Computed values

SrCuGe(11-20) surface (P-6m2), 6.2-Å-thick slab by GGA-PBEsol => calculated band gap 0.0 eV
CsScS2(11-20) surface (P6_3/mmc), 3.8-Å-thick slab by GGA-PBEsol => calculated band gap 2.7 eV
SrMg5SeS5 (P1) by HSE06 hybrid DFT => calculated band gap 3.8 eV
CoPdNi2(110) surface (P4/mmm), 3.6-Å-thick slab by HSE06 hybrid DFT => calculated band gap 0.0 eV
YInCu2Sn2S6 (C2) by HSE06 hybrid DFT => calculated band gap 1.6 eV
Mg2Cd3S4Se (Imm2) by GGA-PBEsol => calculated band gap 1.6 eV
La4PdAg3 (P4/mmm), (110) surface, 10.6 Å film by HSE06 hybrid DFT => calculated band gap 0.0 eV
Pt5PdCu4(101) surface (P4/mmm), 10.8-Å-thick slab by HSE06 hybrid DFT => calculated band gap 0.0 eV
TiPtSi2(100) surface (Pmn2_1), 4.0-Å-thick slab by WC => calculated band gap 0.0 eV
Ga4BNP4(010) surface (Cm), 7.2-Å-thick slab by r2SCAN+D3(BJ)-ATM => calculated band gap 1.3 eV
V2MnBr6 (C2/m) by r2SCAN+rVV10 (remark: not the ground state) => calculated band gap 1.6 eV
Ca5Mg (P4/mmm), (110) surface, 5.6 Å film by HSE06 hybrid DFT => calculated band gap 0.0 eV
CoPt4(110) surface (I4/m), 12.9-Å-thick slab by GGA-PBEsol => calculated band gap 0.0 eV
CaSc2Pt3(101) surface (P4/mmm), 12.4-Å-thick slab by MS-B86bl => calculated band gap 0.0 eV
Ge6TeSe5 (Cm) by GGA-PBEsol => calculated band gap 0.3 eV
In4GaPAs4 (Cm) by HSE06 hybrid DFT => calculated band gap 0.6 eV
ZnGaSnSb3(010) surface (Imm2), 8.9-Å-thick slab by HSE12+SOC => calculated band gap 0.6 eV
CaIrO4 (P21/c), (010) surface, 7.7 Å film by HSE06 hybrid DFT (remark: doubtful) => calculated band gap 0.8 eV
CuIn2AsTe2 (I-4m2) by HSE12 => calculated band gap 0.9 eV
Ba2PdGa2(001) surface (C2/m), 10.6-Å-thick slab by HSE06 hybrid DFT => calculated band gap 0.0 eV
TiRhSi, (100) film, about 12 Å thick, with Hf for the outermost Ti by HSE06 hybrid DFT => calculated band gap 0.0 eV
Ru2Rh (P-3m1) by r2SCAN+SOC => calculated band gap 0.0 eV
CsVMo2O8 (P-3m1), (10-10) surface, 9.8 Å film by DFT-LDA => calculated band gap 0.2 eV
Ba2Au2Sn (Immm), (100) surface, 9.5 Å film by HSE06 hybrid DFT => calculated band gap 0.0 eV